Simulation summary

Cd7S2Te5 (space group R3m)
functional: PET-MAD-S 1.6 (machine-learned potential)
single-crystal elastic constant C44: 11.36 GPa
ν_VRH: 0.355
aggregate compressional wave velocity VP: 3.307 km s⁻¹
polycrystalline shear wave velocity: 1.566 km s⁻¹
Debye temperature from elastic constants: 164.9 K

MgCuZn2 (space group P63/mmc)
functional: PET-MAD-S 1.6 (machine-learned potential)
single-crystal elastic constant C44: 35.69 GPa
ν_VRH: 0.321
aggregate compressional wave velocity VP: 4.473 km s⁻¹
polycrystalline shear wave velocity: 2.298 km s⁻¹
Debye temperature from elastic constants: 308.5 K